## Sn replacing Co at the Σ11 (113)[1$\bar{1}$0] STGB in fluorite-structure CoSi$_{2}$, one solute atom per 0.94 nm²
DFT (PBEsol) results
remark: not checked against measurements
segregation energy from a substitutional site in bulk CoSi2 (negative if bound) (most stable site): -0.98 eV